According to r²SCAN+rVV10, CdSc2S4 thiospinel has a shear elastic modulus of 26 GPa and a modulus of elasticity in tension of 70 GPa. At the r²SCAN level, monoclinic CoGaAl2O6 (P2/c, monoclinic) shows a shear elastic modulus of 146 GPa and a modulus of elasticity in tension of 367 GPa.